Computed values

Compound  Symmetry  Case  Functional  Remark  Electron affinity [eV]  lab value
CsKNaP(10-10)  No. 164  film thickness 4.5 Å  HSE06  -  1.6  -
LiBeN(001)  No. 14  film thickness 9.4 Å  HSE06  -  3.1  -
half-Heusler TaCoSn(110)  -  film thickness 10.4 Å  TASK  -  4.1  -
BeCd2SeTe2(100)  No. 119  film thickness 4.2 Å  PBEsol  -  3.5  -
double perovskite Ca2CoTeO6(010)  -  film thickness 5.6 Å  r2SCAN  -  4.8  -
Nb3TeCl7  No. 164  isolated sheet, thickness 1 layer  LDA  doubtful  4.9  -
shcherbinaite (vanadium pentoxide)  -  (100) facet, film thickness 3.5 Å  SG4  -  5.1  V2O5 (Pmmn): electron affinity 6.46 eV
In5AlAs6(10-10)  No. 157  film thickness 12.7 Å  r²SCAN+D3(BJ)  -  4.0  -
Cd3ZnS3Se  Cm  (010) surface, 8.1 Å film  r2SCAN  -  4.0  -
gallium arsenide(100)  No. 136  film thickness 13.8 Å  PBEsol+D3(BJ)  -  4.2  GaAs (F-43m): electron affinity 4 eV (single crystal, (100) face, photoemission yield spectroscopy)
MgZnO2(100)  No. 129  film thickness 7.5 Å  HSE06  -  3.2  -
K2CdCl4(100)  No. 12  film thickness 11.5 Å  optB88-vdW  -  2.7  -